* the reaction Rh(EtCp)(cod)* + O* → Rh(cyclo[C(CHCH3)CHCHCHCH])(cod)* + OH* on Rh(100), cod: 1,5-cyclooctadiene: rev-vdW-DF2 (remark: this method missed its lab check; an adsorbed state has a lower form, perhaps behind a barrier) energy barrier measured from the isolated adsorbed reactants 0.75 eV
* bare Mo(110) surface, one impact of a neutral 35 eV Ar atom, θi = 0° from the normal, aim point 0.1 Å off the center of the widest top-layer gap, impact parameter b = 1.56 Å (top Mo) and 1.72 Å (top Mo), T_slab = 0 K, depth = 0 at the topmost host atom, positive downward: r²SCAN molecular dynamics (remark: one trajectory, not a mean) lattice kinetic energy of the slab at time 1 fs 0.00 eV, lattice kinetic energy of the slab at time 6 fs 0.00 eV, lattice kinetic energy of the slab at time 11 fs 0.00 eV, lattice kinetic energy of the slab at time 16.1 fs 0.01 eV, lattice kinetic energy of the slab at time 21.3 fs 0.06 eV, lattice kinetic energy of the slab at time 27.1 fs 0.98 eV
* a-Ga-Zn-O (cation ratio Ga:Zn = 2:1), Zn atom (neighbours O at 1.93, 1.96, 2.00 and 2.02 Å; nearest metal Ga at 3.18 Å; 4.7 Å from the defect) at an O vacancy holding one H (charge 0; as H on metal; the missing O was bonded to 2 Ga and 1 Zn; nearest metals Zn at 1.7 Å, Ga at 2.1 Å, Ga at 2.5 Å, Ga at 3.0 Å and Ga at 3.2 Å): HSE06 on r²SCAN geometries (remark: a learned potential made the glass; it may ionize in a larger cell; this form is never the stable one in HSE06) Ns↑ − Ns↓ in the atom's PAW sphere 0.003 electrons, p-orbital spin population in the atom's PAW sphere 0.001 electrons, nd↑ − nd↓ in the atom's PAW sphere 0.000 electrons
* amorphous multicomponent oxide with In, Ga and Zn cations in a mole ratio of 1:4:1, Ga atom (bonded to 5 O; to 4 O without the defect; 2.39 Å from the defect) at an O vacancy holding two H (charge +2; as one H on metal and a hydroxyl; the missing O was bonded to 2 Ga and 1 Zn; nearest metals Ga at 1.8 Å, Ga at 1.9 Å, Zn at 2.6 Å, Ga at 2.9 Å and Ga at 3.7 Å): HSE06 on r²SCAN geometries (remark: such values missed their lab check; a learned potential made the glass) quadrupole interaction constant C_Q of the ⁷¹Ga nucleus -23.5 MHz
* amorphous In-Ga-Zn oxide (In:Ga:Zn = 3:2:1), O atom (bonded to 2 In and 1 Ga; 3.30 Å from the defect) at interstitial H (charge -1; as H on metal; nearest metals Ga at 1.6 Å, Ga at 2.9 Å, In at 3.0 Å, Zn at 3.5 Å and Ga at 3.5 Å): LAK on r²SCAN geometries (remark: such values missed their lab check; a learned potential made the glass; usually not the lowest form at this charge) ¹⁷O QCC (C_Q) 5.45 MHz
* polar orthorhombic (Pca21) HfO2 with Gd on 6.25% of the cation sites and compensating vacancies on 1.56% of the O sites, (111) film at -2% biaxial strain, one quasi-random Hf30Gd2O63 cell, uniform polarization reversal through the tetragonal structure: HSE06 on r²SCAN+rVV10 geometries (remark: not checked against measurements) ferroelectric switching barrier 49.4 meV per formula unit
* a Si dangling bond (backed by three C) near the interface of SiO2 on the polar faces of 4H-SiC (model 3), 0.6 Å into the 4H-SiC from interface 1, the Si face, (0001), of 4H-SiC against SiO2, total charge 0, reaction: Si• + NH3 → Si-NH2 + H: HSE (remark: one path at one site in one model; the dangling bond's spin starts on another atom; the bonds that change differ from those named; the released atom ends up bonded, not free; not checked against measurements) activation barrier in the forward direction 0.75 eV, reverse energy barrier 1.69 eV, reaction energy (negative = exothermic) -0.94 eV
* a-In-Zn-O (cation ratio In:Zn = 1:1), In atom (neighbours O at 2.13, 2.14, 2.19, 2.23 and 2.29 Å; H at 1.95 Å; nearest metal Zn at 3.12 Å; 1.94 Å from the defect) at an O vacancy holding two H (charge 0; as two H on metals; the missing O was bonded to 3 In; nearest metals In at 1.9 Å, In at 2.3 Å, In at 2.4 Å, Zn at 3.2 Å and Zn at 3.3 Å): HSE06 on r²SCAN geometries (remark: such values missed their lab check, which had only other elements; a learned potential made the glass; includes a lasting rearrangement of the glass) ¹¹⁵In quadrupolar coupling constant C_Q 176 MHz, asymmetry ηQ of the quadrupole coupling tensor 0.14
* tetragonal (P42/nmc) HfO2 with Ba on 3.12% of the cation sites and Ta on 6.25% of the cation sites, stress-free, one quasi-random Hf29Ta2BaO64 cell: LDA (remark: the same calculation in r2SCAN+rVV10 missed its lab check; the tetragonal cell is distorted, and is tetragonal only on average) mean static dielectric constant at fixed strain 31.1, ε_min^S (static, smallest principal value) 23.5, intermediate principal clamped static permittivity ε^S 34.1, largest principal static εr at constant strain 35.7
* diamond(100)-(2×1), with one H on each dimer atom, after replacing 4.0 H per nm² by Cl, 1.01 nm² surface cell: r²SCAN+rVV10 q_C from Bader analysis before modification, averaged over surface C that will bond to 1 added Cl 0.01 e, Q_Bader (mean, after modification) of surface C bonded to 1 added Cl 0.10 e, average backbond length to C before the modification for surface C bound to 1 of the added Cl (intact backbonds only) 1.566 angstrom, mean d(C–C) of intact back bonds, post-modification, surface C with 1 added Cl 1.563 angstrom
* Si(100)-(2×1) slab with one OH at the same end of every dimer in a row and one H at the opposite end, surface O atom (bonded to H and Si, and to Si of the adsorbate; donating an H bond to O; 0.1 Å below the adsorbate-free surface's top heavy atom) beside intact adsorbed SiH2, adsorbate coverage of 0.85 per nm²: r²SCAN ΔSCF on r²SCAN+rVV10 geometries (remark: its lab check passed, but had no case like this; the surface is metastable, as it has a lower form; at best metastable, as a reacted form is lower) O 1s BE (vs. E_vac of the adsorbate-free surface, one-point calibration to experiment) 537.83 eV
* reaction Ru(tmm)(CO)3* → Ru(tmm)(CO)2* + CO* on Al-terminated RuAl(100) precovered with 5.0 C2H5 per nm², 1.61 nm² cell, tmm: trimethylenemethane: RPBE//rev-vdW-DF2 (remark: DFT didn't follow the whole path; the reactant is unbound in this method, so this means little) barrier height from the adsorbed reactant to the transition state 4.51 eV